First-principles data

| crystal | system | functional | remark | result |
|---|---|---|---|---|
| 1L MoS2 covered by amorphous SiO2 | O vacancy (charge +2; 2.7 Å into the amorphous SiO2 from the interface; nearest its centre are Si at 2.3 Å, O at 2.4 Å and O at 2.6 Å) in a stack | PBEsol on HSE06+D3(BJ) geometries | atoms' shifts narrowly missed their lab check; one small model of the interface; atoms move off their sites; not converged with the cell's size | initial-state O 1s BE with the defect minus that without it, for one atom 3.2 Å from the defect center 1.56 eV; initial-state Si 2p BE with the defect minus that without it, for one atom 3.4 Å from the defect center 1.69 eV; initial-state O 1s BE with the defect minus that without it, for one atom 3.5 Å from the defect center 1.16 eV; initial-state O 1s BE with the defect minus that without it, for one atom 3.7 Å from the defect center 1.05 eV; initial-state Si 2p BE with the defect minus that without it, for one atom 3.8 Å from the defect center 1.20 eV; defect-induced Si 2p BE shift without final-state effects (one atom 3.9 Å from the defect center, 3rd highest signed value of the 3 site types there) 1.00 eV |
| outward N diffusion at TaSi2(10-12) (Si-terminated) | 5 N adatoms per cell (4.9 nm⁻²), the most weakly bound one resurfacing from its preferred site at most 2.15 Å deep to its preferred surface site while the rest remain adsorbed | RPBE + harmonic transition-state theory on rescaled rev-vdW-DF2 geometries and vibrations | not checked against measurements | decadic logarithm of the 200 °C rate coefficient in s⁻¹ 8.9; decadic logarithm of the 300 °C rate coefficient in s⁻¹ 9.7; decadic logarithm of the 400 °C rate coefficient in s⁻¹ 10.2 |
| gaseous Se(NH2)(OtBu) | name: amido(tert-butoxo)selenium | G0W0@ωB97X-D3(BJ)//ωB97X-D3(BJ) | not checked against measurements | binding energy of occupied level 15 counted down from the HOMO, degenerate levels counted once 21.4 eV; binding energy of occupied level 16 counted down from the HOMO, degenerate levels counted once 22.6 eV; binding energy of occupied level 17 counted down from the HOMO, degenerate levels counted once 25.1 eV; binding energy of occupied level 18 counted down from the HOMO, degenerate levels counted once 27.5 eV; binding energy of occupied level 19 counted down from the HOMO, degenerate levels counted once 30.8 eV |
| NH2- and NH-containing a-Si3N4 in a rearranged atomic configuration | one impact of a neutral 25 eV H atom, θi = 0°, aimed at a spot 0.1 Å from the highest-lying Si atom, trajectory line 0.60 Å from H lying 0.7 Å above the top and 0.66 Å from N lying at the top, T = 0 K, depth counted down from the host's highest atom, negative above it | r²SCAN molecular dynamics | one trajectory, not a mean; a learned potential made the glass | Ek(slab) after 0.1 fs 0.00 eV; Ek(slab) after 1 fs 0.00 eV; Ek(slab) after 2 fs 0.00 eV; Ek(slab) after 2.9 fs 0.00 eV; Ek(slab) after 3.8 fs 0.14 eV; Ek(slab) after 4.8 fs 1.16 eV |